double perovskite barium nickel tungstate by r²SCAN → ΔHf -2.6 eV/atom
monoclinic CuBSeS (space group Cc, no. 9), temperature: 600, bands: hse06, carriers: holes, doping: 19 by r2SCAN's bands fitted to HSE06's (with spin-orbit coupling) → HSE06 band gap of the underlying bands, including spin–orbit coupling 2.36 eV
TiNb5 (space group Cmmm) by r2SCAN, for the best-conducting or the mean polarisation (remark: above a zero of ε1 at 2.25 eV that is too damped to count) → lowest plasmon energy for the most conductive or the average polarisation 10.57 eV
ZrW3N4 (space group Pm-3m) by r²SCAN → average volume per atom 11 Å³ per atom
HfZnAl2 (space group P4/mmm), (101) surface by r2SCAN+rVV10 → E_surf 2.1 J/m²
I-copper tungsten sulfide by an optimally tuned hybrid (PBE-based) → tuned percentage of short-range HF exchange 21.5 %, spread Ω of the Wannier function used in the optimal tuning 2.38 Å²
orthorhombic Dy₂BC (space group Cmcm, no. 63), spin-orbit: if heavy by linear response in r2SCAN → electron-phonon mass enhancement parameter λ 1.09
hexagonal KTa₃S₆ (space group P6̄2m, no. 189), wavelength: 555, thickness: 200 by GGA-PBEsol → reflectivity difference ΔR between polarisations at λ = 555 nm 11 points
tetragonal La₄ThSbTe₄ (space group I4/m, no. 87), (001) slab by r2SCAN+rVV10 → E_surf 0.6 J/m²
SrGeTeO6 (space group P312) by a fit to the RPA's screening (on r2SCAN's bands) → range-separation parameter μ 1.42 Å⁻¹
tetragonal tristrontium aluminate (Sr₃Al₂O₆) (space group I4/mmm, no. 139) by DD-RSH-CAM with spin-orbit coupling → computed band gap 5.3 eV; vs measured: Sr3Al2O6 (Pa-3): band gap 6.3 eV
orthorhombic Y₃BiO₇ (space group Cmcm, no. 63) by HSE → average volume per atom 14 Å³ per atom